First-principles data

1. Be3ZnTe4 in P-43m, temperature: 300: DFT-HSE06 lattice thermal conductivity along the most conductive direction at 300 K from the Boltzmann transport equation with HSE06 25.66 W m⁻¹ K⁻¹, directionally averaged lattice thermal conductivity κ_L of the isotopically pure crystal at 300 K from the HSE06 phonon BTE 29.16 W m⁻¹ K⁻¹, four-phonon scattering rate normalized to the total rate for heat-carrying phonons at 300 K (BTE at the HSE06 level) 8.0 %, mean free path above which phonons carry half of the heat at 300 K (Boltzmann transport, HSE06) 160.7 nm, lattice thermal conductivity κ_a at 300 K (Boltzmann transport, HSE06 hybrid functional) 25.66 W m⁻¹ K⁻¹, lattice thermal conductivity κ_b at 300 K from HSE06 BTE calculations 25.66 W m⁻¹ K⁻¹
2. (1 0 1)-oriented SnCdCuAgSe4 surface in I-4: r²SCAN+rVV10 γ_surf 0.46 J m⁻²